Calculated properties

Calculations on a surface Zn atom (bonded to 3 O, and to O of the adsorbate; 1.6 Å below the adsorbate-free surface's top heavy atom) beside reacted hexafluoroacetylacetone (enol) (split into C5HF6O2 (on In and Zn) and H (on O)) on InGaZnO4 (amorphous, bare surface) (surface coverage 0.86 nm⁻²) with HSE06 ΔSCF on r2SCAN+rVV10 geometries (remark: its lab check passed, but had no case like this; one small patch, and a learned potential made the glass; its calibration, in a metal, may not carry over; other products may be lower) yield an E_B(Zn 2p3/2) (adsorbate-free surface E_vac = 0, calibrated to one experimental line) of 1027.70 eV.